Calculated properties

With HSE06//r²SCAN+rVV10, we obtain for the reaction OH(surface) + HF(g) → F(surface) + H2O(g) on AlN(10-10), with one OH on each top Al and one H on each top N, after replacing 4.3 OH per nm² by F (0.93 nm² cell) (remark: not checked against measurements; the starting surface has a lower form) a mean reaction energy between zero coverage and this coverage of -0.48 eV and a coverage-averaged reaction energy, 2.2 nm⁻² → this coverage of -0.48 eV.

Calculations on the reaction OH(surface) + HCl(g) → Cl(surface) + H2O(g) on reconstructed hydroxylated (0001) surface of hexagonal La2O3 with 7.5 of its OH groups per nm² replaced by chlorine (1.20 nm² cell) with HSE06//r²SCAN+rVV10 (remark: not checked against measurements; a rebuilt layer, which a real surface needn't reach) yield a mean reaction energy between zero coverage and this coverage of -0.73 eV and a coverage-averaged reaction energy, 5.0 nm⁻² → this coverage of -0.34 eV.

Calculations on the reaction HCl(g) → HCl(surface, split or whole) on Si(111), with one H on each top Si atom, after adsorbing 0.9 HCl per nm² (1.15 nm² cell) with r²SCAN+rVV10 (remark: this method missed its lab check on metals; a rebuilt layer, which a real surface needn't reach) yield a mean reaction energy between zero coverage and this coverage of -0.31 eV.

With r²SCAN+rVV10, we obtain for the reaction O(surface) + 2 HF(g) → 2 F(surface) + H2O(g) on initially pristine wurtzite-phase ZnO (10-10) after 1 O → 2 F exchange at 4.5 O per nm² (1.34 nm² cell) (remark: not checked against measurements) a mean reaction energy between zero coverage and this coverage of -1.61 eV and a coverage-averaged reaction energy, 3.0 nm⁻² → this coverage of -1.41 eV.

Calculations on the reaction 1/2 F2(g) → F(surface) on initially bare Si0.5Ge0.5(100), with buckled dimers (p(2×2)), after adsorbing 3.3 F per nm² (1.23 nm² cell) with r²SCAN+rVV10 (remark: this method missed its lab check on metals; one random arrangement of the alloy) yield a mean reaction energy between zero coverage and this coverage of -4.67 eV and a coverage-averaged reaction energy, 1.6 nm⁻² → this coverage of -4.72 eV.

Calculations on the reaction H(g) → H(surface) on 4H-SiC(0001), with one H on each top Si atom, after adsorbing 6.1 H per nm² (0.98 nm² cell) with HSE06//r²SCAN+rVV10 (remark: r2SCAN+rVV10 missed its lab check on metals; a rebuilt layer, which a real surface needn't reach; on the hexagonally stacked one of this polytype's two terraces) yield a mean reaction energy between zero coverage and this coverage of -2.08 eV.

Calculations on the reaction Cl(g) → Cl(surface) on Cl-adsorbed Mo(110) (θ = 10.7 Cl/nm², initially adsorbate-free surface) (0.84 nm² cell) with rev-vdW-DF2//r²SCAN+rVV10 (remark: r2SCAN+rVV10 missed its lab check) yield a mean reaction energy between zero coverage and this coverage of -3.92 eV.

With rev-vdW-DF2//r²SCAN+rVV10, we obtain for the reaction HBr(g) → HBr(surface, split or whole) on HBr-treated amorphous InGaZnO4 (bare before treatment, 6.0 HBr/nm² adsorbed) (1.16 nm² cell) (remark: not checked against measurements; a rebuilt layer, which a real surface needn't reach; one patch of a glass that a learned potential made) a mean reaction energy between zero coverage and this coverage of -1.86 eV and a coverage-averaged reaction energy, 3.4 nm⁻² → this coverage of -1.30 eV.

Calculations on the reaction HF(g) → HF(surface, split or whole) on β-Si3N4(10-10) with 6.8 HF/nm² adsorbed on the bare surface (1.32 nm² cell) with rev-vdW-DF2//r²SCAN+rVV10 (remark: not checked against measurements; a rebuilt layer, which a real surface needn't reach) yield a mean reaction energy between zero coverage and this coverage of -3.19 eV and a coverage-averaged reaction energy, 4.5 nm⁻² → this coverage of -0.85 eV.

Calculations on the reaction HI(g) → I(surface) + 1/2 H2(g) on I-adsorbed Ag(111) (θ = 4.6 I/nm², initially adsorbate-free surface) (0.86 nm² cell) with RPBE//r²SCAN+rVV10 (remark: r2SCAN+rVV10 missed its lab check) yield a mean reaction energy between zero coverage and this coverage of -0.95 eV.

With RPBE//r²SCAN+rVV10, we obtain for the reaction HBr(g) → Br(surface) + 1/2 H2(g) on Br-adsorbed Pt(111) (θ = 15.0 Br/nm², initially adsorbate-free surface) (0.80 nm² cell) (remark: r2SCAN+rVV10 missed its lab check; a rebuilt layer, which a real surface needn't reach; r2SCAN+rVV10's magnetism here may be an artefact) a mean reaction energy between zero coverage and this coverage of 0.03 eV.

Calculations on the reaction O(surface) + H2S(g) → S(surface) + H2O(g) on initially bare anatase TiO2(101), after replacing 2.6 O per nm² by S (1.16 nm² cell) with HSE06//r²SCAN+rVV10 (remark: not checked against measurements) yield a mean reaction energy between zero coverage and this coverage of 0.22 eV and a coverage-averaged reaction energy, 1.7 nm⁻² → this coverage of 0.21 eV.

Calculations on the reaction HF(g) → HF(surface, split or whole) on F-containing a-Al2O3 with 1.8 HF/nm² adsorbed (rearranged structure) (1.11 nm² cell) with r²SCAN+rVV10 (remark: not checked against measurements; a rebuilt layer, which a real surface needn't reach; one patch of a glass that a learned potential made) yield a mean reaction energy between zero coverage and this coverage of -1.62 eV and a coverage-averaged reaction energy, 0.9 nm⁻² → this coverage of -1.52 eV.

With RPBE//r²SCAN+rVV10, we obtain for the reaction F(g) → F(surface) on F-adsorbed Al(111) (θ = 10.9 F/nm², initially adsorbate-free surface) (0.83 nm² cell) (remark: r2SCAN+rVV10 missed its lab check; a rebuilt layer, which a real surface needn't reach) a mean reaction energy between zero coverage and this coverage of -5.07 eV.

Calculations on the reaction O(surface) + Cl2(g) → 2 Cl(surface) + 1/2 O2(g) on rearranged, initially bare β-Ga2O3(010) with 0.7 O/nm² each replaced by 2 Cl (1.37 nm² cell) with HSE06//r²SCAN+rVV10 (remark: not checked against measurements; a rebuilt layer, which a real surface needn't reach) yield a mean reaction energy between zero coverage and this coverage of -2.12 eV.

With r²SCAN+rVV10, we obtain for the reaction OH(surface) + 1/2 Cl2(g) → Cl(surface) + 1/2 O2(g) + 1/2 H2(g) on hydroxylated (111) face of MgO with chlorine in place of 6.6 of the original 13.1 bridge-bonded OH groups per square nanometer (0.92 nm² cell) (remark: not checked against measurements) a mean reaction energy between zero coverage and this coverage of 1.70 eV.